We ran r2SCAN on HSE06 geometries on the magnesium–lanthanum complex (Mg_Al–La_Al) in corundum (Al₂O₃) (charge 0, spin 1/2, about C1 symmetry, nucleus: Al with 6 O at 1.79 to 2.00 Å, 1.97 Å from the atom with the most spin) (remark: the isotropic part lacks core polarization) and found that its isotropic ²⁷Al hyperfine coupling a is -12.6 MHz and its axial ²⁷Al hyperfine coupling b (A∥ = a + 2b) is 0.60 MHz.
We ran HSE06 hybrid DFT on a gold substitutional on aluminum in 2H-AlN (charge -1, spin 1/2, about C3v symmetry, nucleus: Al with 4 N at 1.86 to 1.91 Å, 3.11 Å from the atom with the most spin, mean of 3 alike) (remark: the isotropic part lacks core polarization) and found that its isotropic ²⁷Al hyperfine coupling a is -12.2 MHz and its axial ²⁷Al hyperfine coupling b (A∥ = a + 2b) is -0.39 MHz.
We ran r2SCAN on HSE06 geometries on the aluminum–aluminum complex (Al_Si–Al_Si) in 4H-SiC (4H polytype, charge 0, spin 1, on the quasi-cubic site of Si and the quasi-cubic site of Si, about Cs symmetry, nucleus: Al with 4 C at 1.96 to 2.00 Å, part of the defect, 1.99 Å from the atom with the most spin, mean of 2 alike) (remark: the ground state is unsure; probably depends on the cell's size; the isotropic part lacks core polarization) and found that its isotropic ²⁷Al hyperfine coupling a is -12.8 MHz and its axial ²⁷Al hyperfine coupling b (A∥ = a + 2b) is 2.39 MHz.
We ran r2SCAN on HSE06 geometries on the lanthanum–aluminum complex (La_Hf–Al_Zr) in Hf1 O4 Zr1 in #7 (polar orthorhombic phase, Hf and Zr in alternate (001) planes, charge -1, spin 1/2, about C1 symmetry, nucleus: Al with 5 O at 1.84 to 1.99 Å, part of the defect, 1.88 Å from the atom with the most spin) (remark: this charge is never the stable one; the isotropic part lacks core polarization) and found that its isotropic ²⁷Al hyperfine coupling a is -9.87 MHz and its axial ²⁷Al hyperfine coupling b (A∥ = a + 2b) is 0.93 MHz.
When the chlorine–aluminum complex (Cl_O–Al_Zr) in monoclinic ZrO₂ in #14 (charge +1, spin 1/2, on the O site with 3 Zr at a mean 2.09 Å, about C1 symmetry, nucleus: Al with 5 O at 1.81 to 2.04 Å and 1 Cl at 2.31 Å, part of the defect, 3.16 Å from the atom with the most spin) is calculated with r2SCAN on HSE06 geometries (remark: this charge is never the stable one; the isotropic part lacks core polarization), the isotropic ²⁷Al hyperfine coupling a is 0.80 MHz and the axial ²⁷Al hyperfine coupling b (A∥ = a + 2b) is 0.52 MHz.
We ran PBEsol on HSE06 geometries on the tin–aluminum complex (Sn_C–Al_C) in cubic C in #227 (charge 0, spin 1/2, about Cs symmetry, nucleus: Al with 9 C at 1.76 to 2.25 Å and 1 Sn at 2.32 Å, part of the defect, 1.76 Å from the atom with the most spin) (remark: the isotropic part lacks core polarization) and found that its isotropic ²⁷Al hyperfine coupling a is -30.4 MHz and its axial ²⁷Al hyperfine coupling b (A∥ = a + 2b) is 7.81 MHz.
We ran DD-PBE0 on HSE06 geometries on the beryllium–aluminum complex (Be_Ga–Al_Ga) in monoclinic Ga₂O₃ (charge 0, spin 1/2, on the Ga site with 4 O at a mean 1.84 Å and the Ga site with 6 O at a mean 2.00 Å, about C1 symmetry, nucleus: Al with 6 O at 1.88 to 2.00 Å, part of the defect, 4.68 Å from the atom with the most spin) (remark: the isotropic part lacks core polarization) and found that its isotropic ²⁷Al hyperfine coupling a is -0.03 MHz and its axial ²⁷Al hyperfine coupling b (A∥ = a + 2b) is 0.19 MHz.
We ran HSE06 hybrid DFT on the nitrogen–aluminum complex (N_O–Al_Mg) in rock-salt MgO (charge +1, spin 1/2, about C2v symmetry, nucleus: Al with 5 O at 1.95 to 1.99 Å and 1 N at 1.98 Å, part of the defect, 1.98 Å from the atom with the most spin) (remark: the isotropic part lacks core polarization) and found that its isotropic ²⁷Al hyperfine coupling a is -26.0 MHz and its axial ²⁷Al hyperfine coupling b (A∥ = a + 2b) is 0.65 MHz.